DFT results

Task: estimate the HSE06 ΔSCF on r²SCAN+rVV10 geometries result for an N atom (in C7H11HfN; bonded to 2 C and Hf; accepting an H bond from O) of the adsorbed product of the step O-H* + O-Hf(C5H5)(NMe2)2* → (O)2Hf(C5H5)(NMe2)* + HNMe2 (earlier: HfCp(NMe2)3 binds at O-H and loses NMe2 as HNMe2) on amorphous SiO₂ with 4.1 OH groups/nm² (surface concentration Γ = 0.69 nm⁻²) (remark: not checked against measurements; one small patch, and a learned potential made the glass; the surface is metastable, as it has a lower form; the product may have lower forms).
Answer: core-level N 1s binding-energy shift (relative to N bonded to 2 C and Hf in gaseous HfCp(NMe2)3) 0.96 eV

Q: What does HSE06 on r²SCAN geometries give for InGaZnO4 (R3m) with Sr on 25% of the Zn sites (3.1×10²¹ cm⁻³) (crystal with Ga and Zn in separate layers, periodic array of neutral dopants, at the undoped r2SCAN lattice, no spin-orbit coupling) (remark: not checked against measurements)?
A: The shift of the valence band edge on doping (aligned at the host's cores) is -0.235 eV, the spectral weight kept by the valence band edge is 65 %, the share of the valence band edge on Sr is 1.6 %, the shift of the conduction band edge on doping (aligned at the host's cores) is 0.157 eV, the spectral weight kept by the conduction band edge is 91 % and the share of the conduction band edge on Sr is 1.2 %.

Task: estimate the transition-state theory on r²SCAN-D4//PBE0-D3(BJ) result for the gas-phase reaction Ta(NtBu)(NMe2)3 + H2O → Ta(NtBu)(NMe2)2(OH) + HNMe2 (remark: not checked against measurements; the reactants first form a complex; the barrier from the reactants' complex may be much higher).
Answer: log10 of the rate per molecule in s⁻¹ under 100 Pa of the co-reactant (200 °C) 3.9, log10 of the rate per molecule in s⁻¹ under 100 Pa of the co-reactant (300 °C) 3.6 and log10 of the rate per molecule in s⁻¹ under 100 Pa of the co-reactant (400 °C) 3.4

Task: estimate the ωB97M-V//PBE0-D3(BJ) result for the gas-phase reaction ZrCl4(NCMe) → ZrCl4 + MeCN (NCMe: acetonitrile) (remark: not checked against measurements).
Answer: bond dissociation enthalpy at 298 K 67.4 kJ/mol, Gibbs energy of reaction at 298 K and 1 bar 28 kJ/mol, Gibbs energy of reaction at 500 K and 1 bar -2 kJ/mol and Gibbs energy of reaction at 700 K and 1 bar -30 kJ/mol

Q: What does HSE give for the fluorine-on-oxygen substitutional defect in amorphous indium-gallium-zinc oxide (In:Ga:Zn molar ratio of 1:3:2) (E_F at the CBM, chemical potentials referenced to ½F₂ and ½O₂) (remark: a learned potential made the glass; not checked against measurements; some of its traps are shallow in r2SCAN, and may ionise in a larger cell)?
A: The standard deviation over sites of the formation energy (charge -1) is 0.47 eV.

Q: What does TASK give for a silicon dangling bond (three carbon neighbors) with added fluorine near the interface between SiO₂ and the (11-20) face of 4H-SiC (0.8 Å into the 4H-SiC from interface 1) (remark: one site in one model; one charge is only metastable; a lower structure may be missing; the same calculation in HSE06 missed its lab check)?
A: The transition level above valence band of 4H-SiC (+2/+1) is -0.22 eV.

Q: What does HISS give for substitutional Ti on an Zn site with added H near the amorphous Al₂O₃/amorphous InGaZn₄O₇ interface (2.3 Å into the a-InGaZn₄O₇ from interface 1) (remark: one site in one model; includes a wider rearrangement of the stack; a lower state of another sort isn't counted; not checked against measurements)?
A: The binding energy (positive if bound) relative to a free H atom (Fermi level at the CBM of amorphous InGaZn4O7) is 2.40 eV.

Task: estimate the GGA-PBEsol result for the coincidence interface of NiAl(110) with bcc Ta(110) (matched at 2:3 surface cells, rotated by 0°, Ta strained by 0.1% and 0.1%) (remark: not checked against measurements; an idealized interface).
Answer: work of cleaving inside the NiAl, leaving its interfacial layer attached 3.60 J/m²